r2SCAN+rVV10 predicts that the reaction [CH3O3S]* + Ru(tmm)(CO)3 → [CH3O3S]Ru(tmm)(CO)2* + CO (Ru(tmm)(CO)3 = tricarbonyl(trimethylenemethane)ruthenium) at a full inhibitor layer of methanesulfonic acid (bound by MeSO3H + OH* → CH3SO3* + H2O; 0.7 per nm²) on methylated amorphous SiO2 (a model of SiOCH), with 2.8 Si-CH3 and 1.4 OH per nm² (1.45 nm² cell) (remark: not checked against measurements; an unconfirmed saddle; one patch of a glass that a learned potential made; the slab may have a lower form) has a TS energy relative to separated reactants of 1.47 eV and an activation barrier from the adsorbed state of 1.94 eV.
r2SCAN+rVV10 gives the reaction N-H* + HfI4 → N-HfI3* + HI at a full inhibitor layer of acetylacetone (enol) (bound by Hacac + NH2* → C5H7O2* + NH3; 3.4 per nm²) on amorphous Si3N4 with 4.3 NH2 and 4.3 NH per nm² (1.16 nm² cell) (remark: not checked against measurements; from a constrained structure, not a true saddle; its edge-sharing tetrahedra may be unusually reactive; one patch of a glass that a learned potential made; other bonds change too; the slab has a lower form) a TS energy relative to separated reactants of 4.24 eV, an activation barrier from the adsorbed state of 5.78 eV and a change in transition-state energy due to the inhibitor (inhibited − uninhibited, most favorable site on each) of 5.59 eV.
optB88-vdW//r2SCAN+rVV10 predicts that the reaction HfCpCl3 → Hf(C5H5)Cl2* + Cl* (HfCpCl3 = trichloro(cyclopentadienyl)hafnium) at a full inhibitor layer of acetylacetone (enol) (bound by Hacac → C5H7O2* + ½ H2; 2.5 per nm²) on bare Ru(0001) (1.57 nm² cell) (remark: not checked against measurements; the inhibitors move aside, over an unknown barrier; the top may be a constrained point on the way into the layer) has a TS energy relative to separated reactants of 0.34 eV and a change in transition-state energy due to the inhibitor (inhibited − uninhibited, most favorable site on each) of 2.63 eV.
r2SCAN+rVV10 predicts that the reaction [C5H4N]* + Ru(EtCp)2 → EtCp* + [C5H4N]Ru(EtCp)* (Ru(EtCp)2 = bis(ethylcyclopentadienyl)ruthenium) at a full inhibitor layer of pyridine (bound by pyridine → C5H4N* + ½ H2; 4.7 per nm²), less one molecule per cell, on pristine W(110) (1.48 nm² surface unit cell) (remark: not checked against measurements; from a constrained structure, not a true saddle) has a TS energy relative to separated reactants of 2.30 eV and an activation barrier from the adsorbed state of 3.60 eV.
ωB97M-V//r2SCAN+rVV10 predicts that the reaction [C2H5O]* + HfCl4 → Cl* + [C2H5O]HfCl3* at a full inhibitor layer of ethanol (bound by EtOH + OH* → C2H5O* + H2O; 4.5 per nm²) on hydroxylated monoclinic ZrO2 (-111) surface with a bridging OH density of 4.5 nm⁻² (1.33 nm² surface unit cell) (remark: not checked against measurements; from a constrained structure, not a true saddle) has a TS energy relative to separated reactants of -0.79 eV.
optB88-vdW//r2SCAN+rVV10 predicts that the reaction O-H* + Ru(tmm)(CO)3 → O-Ru(CO)3(tmm·H)* (Ru(tmm)(CO)3 = tricarbonyl(trimethylenemethane)ruthenium) at a full inhibitor layer of (dimethylamino)trimethylsilane (bound by SiMe3(NMe2) + H* → SiC3H9* + C2H7N; 2.7 per nm²) on non-crystalline Al2O3 with 7.2 surface OH groups per square nanometer (1.11 nm² surface unit cell) (remark: not checked against measurements; one patch of a glass that a learned potential made; the slab has a lower form) has a TS energy relative to separated reactants of 1.96 eV, an activation barrier from the adsorbed state of 2.82 eV, a change in transition-state energy due to the inhibitor (inhibited − uninhibited, most favorable site on each) of 1.57 eV and an E(adsorbed products) − E(separated reactants) of 1.08 eV.
rev-vdW-DF2//r2SCAN+rVV10 predicts that the reaction Ru(tmm)(CO)3 → Ru(tmm)(CO)2* + CO* (Ru(tmm)(CO)3 = tricarbonyl(trimethylenemethane)ruthenium) at a full inhibitor layer of CF3COOH (bound by CF3COOH → C2O2F3* + ½ H2; 6.1 per nm²), less one molecule per cell, on pristine Cu(111) (1.48 nm² surface unit cell) (remark: not checked against measurements; a surface atom is drawn up, over an unknown barrier; an unconfirmed saddle; the inhibitors move aside, over an unknown barrier) has a TS energy relative to separated reactants of 1.70 eV, an activation barrier from the adsorbed state of 2.23 eV and a change in transition-state energy due to the inhibitor (inhibited − uninhibited, most favorable site on each) of 1.76 eV.
optB88-vdW//r2SCAN+rVV10 gives the reaction O-[C5H13O2Si]* + MoO2Cl2 → O-MoO2Cl* + [C5H13O2Si]Cl at a full inhibitor layer of trimethoxy(propyl)silane (bound by Si(nPr)(OMe)3 + H* → SiC5H13O2* + CH4O; 1.6 per nm²), less one molecule per cell, on non-crystalline Ta2O5 with 4.7 surface OH groups per square nanometer (1.27 nm² surface unit cell) (remark: not checked against measurements; an unconfirmed saddle; one patch of a glass that a learned potential made; the slab has a lower form) a TS energy relative to separated reactants of 0.83 eV and an activation barrier from the adsorbed state of 2.00 eV.
HSE06-D3(BJ)//r2SCAN+rVV10 gives the reaction Ta(NMe2)5 → Ta(NMe2)4* + NMe2* (with one of the surface's OH pulled off it and onto the Ta, so that the unit has no bond to the surface; Ta(NMe2)5 = pentakis(dimethylamido)tantalum) on non-crystalline HfO2 with 6.7 surface OH groups per square nanometer (1.19 nm² surface unit cell) (remark: r2SCAN+rVV10 missed its lab check on barriers; one patch of a glass that a learned potential made) a TS energy relative to separated reactants of -0.46 eV.
optB88-vdW//r2SCAN+rVV10 predicts that the reaction Mo(PhEt)2 → C16H19Mo* + H* (by C-H scission; Mo(PhEt)2 = bis(ethylbenzene)molybdenum) at a full inhibitor layer of butanethiol (bound by BuSH → C4H9S* + ½ H2; 5.9 per nm²) on bare Mo(110) (1.54 nm² cell) (remark: not checked against measurements; a structure isn't fully relaxed; from a constrained structure, not a true saddle; the inhibitors move aside, over an unknown barrier) has a TS energy relative to separated reactants of 4.12 eV and a change in transition-state energy due to the inhibitor (inhibited − uninhibited, most favorable site on each) of 6.98 eV.